First-principles data

compound	space group	system	theory	result
Al8 Co1 Y2	No. 123	spin-orbit: if heavy	r2SCAN	ρ$_{ph}$(300 K) along the best-conducting direction (r2SCAN, SOC-corrected where applicable) 9.83 micro-ohm cm; resistivity anisotropy ρ$_{max}$/ρ$_{min}$ (r2SCAN, with any spin-orbit correction) 3.62; Ziman resistivity ρ$_e$-ph at T = 77 K (r²SCAN plus SOC correction, if any) 1.32 micro-ohm cm; d ln ρ$_e$-ph/dT at T = 300 K (r2SCAN, SOC-corrected where applicable) 0.390 % per K; electron Drude lifetime τ$_D$ at T = 300 K from r2SCAN, with spin–orbit correction if any 18.5 fs; plasma frequency (r2SCAN, with any SOC correction) 4.52 eV
Be2 Li5 Si2	No. 164	spin-orbit: if heavy	r2SCAN	ρ$_{ph}$(300 K) along the best-conducting direction (r2SCAN, SOC-corrected where applicable) 25.19 micro-ohm cm; resistivity anisotropy ρ$_{max}$/ρ$_{min}$ (r2SCAN, with any spin-orbit correction) 1.24; ρ$_{ph}$(77 K) from Ziman's resistivity formula 2.88 micro-ohm cm; d ln ρ$_e$-ph/dT at T = 300 K (r2SCAN, SOC-corrected where applicable) 0.408 % per K; electron Drude lifetime τ$_D$ at T = 300 K from r2SCAN, with spin–orbit correction if any 12.9 fs; plasma frequency (r2SCAN, with any SOC correction) 3.75 eV
Al5 Rh1 Y1	No. 123	spin-orbit: if heavy	r2SCAN	ρ$_{ph}$(300 K) along the best-conducting direction (r2SCAN, SOC-corrected where applicable) 9.31 micro-ohm cm; resistivity anisotropy ρ$_{max}$/ρ$_{min}$ (r2SCAN, with any spin-orbit correction) 2.13; Ziman resistivity ρ$_e$-ph at T = 77 K (r²SCAN plus SOC correction, if any) 1.28 micro-ohm cm; d ln ρ$_e$-ph/dT at T = 300 K (r2SCAN, SOC-corrected where applicable) 0.386 % per K; electron Drude lifetime τ$_D$ at T = 300 K from r2SCAN, with spin–orbit correction if any 17.7 fs; plasma frequency (r2SCAN, with any SOC correction) 4.94 eV
NbZn2Ga	Cmcm	-	r2SCAN	ρ$_{ph}$(300 K) along the best-conducting direction (r2SCAN, SOC-corrected where applicable) 17.59 micro-ohm cm
Ti$_2$AlC MAX phase	-	spin-orbit: if heavy	r2SCAN	ρ$_{ph}$(300 K) along the best-conducting direction (r2SCAN, SOC-corrected where applicable) 8.37 micro-ohm cm; resistivity anisotropy ρ$_{max}$/ρ$_{min}$ (r2SCAN, with any spin-orbit correction) 3.95; ρ$_{ph}$(77 K) from Ziman's resistivity formula 0.66 micro-ohm cm; d ln ρ$_e$-ph/dT at T = 300 K (r2SCAN, SOC-corrected where applicable) 0.449 % per K; electron Drude lifetime τ$_D$ at T = 300 K from r2SCAN, with spin–orbit correction if any 28.1 fs; plasma frequency (r2SCAN, with any SOC correction) 3.95 eV
N2 Sc1 Ti1	No. 227	spin-orbit: if heavy	r2SCAN	ρ$_{ph}$(300 K) along the best-conducting direction (r2SCAN, SOC-corrected where applicable) 18.44 micro-ohm cm; resistivity anisotropy ρ$_{max}$/ρ$_{min}$ (r2SCAN, with any spin-orbit correction) 1.00; Ziman resistivity ρ$_e$-ph at T = 77 K (r²SCAN plus SOC correction, if any) 0.89 micro-ohm cm; d ln ρ$_e$-ph/dT at T = 300 K (r2SCAN, SOC-corrected where applicable) 0.490 % per K; electron Drude lifetime τ$_D$ at T = 300 K from r2SCAN, with spin–orbit correction if any 10.7 fs; plasma frequency (r2SCAN, with any SOC correction) 4.99 eV
Ca1 O4 Ti2	No. 63	spin-orbit: if heavy	r2SCAN	ρ$_{ph}$(300 K) along the best-conducting direction (r2SCAN, SOC-corrected where applicable) 93.75 micro-ohm cm; resistivity anisotropy ρ$_{max}$/ρ$_{min}$ (r2SCAN, with any spin-orbit correction) 6.23; Ziman resistivity ρ$_e$-ph at T = 77 K (r²SCAN plus SOC correction, if any) 15.02 micro-ohm cm; d ln ρ$_e$-ph/dT at T = 300 K (r2SCAN, SOC-corrected where applicable) 0.416 % per K; electron Drude lifetime τ$_D$ at T = 300 K from r2SCAN, with spin–orbit correction if any 8.3 fs; plasma frequency (r2SCAN, with any SOC correction) 2.00 eV
Co1 Si3 Sr1	No. 107	spin-orbit: if heavy	r2SCAN	ρ$_{ph}$(300 K) along the best-conducting direction (r2SCAN, SOC-corrected where applicable) 23.38 micro-ohm cm; resistivity anisotropy ρ$_{max}$/ρ$_{min}$ (r2SCAN, with any spin-orbit correction) 1.39; ρ$_{ph}$(77 K) from Ziman's resistivity formula 3.03 micro-ohm cm; d ln ρ$_e$-ph/dT at T = 300 K (r2SCAN, SOC-corrected where applicable) 0.390 % per K; electron Drude lifetime τ$_D$ at T = 300 K from r2SCAN, with spin–orbit correction if any 11.1 fs; plasma frequency (r2SCAN, with any SOC correction) 3.92 eV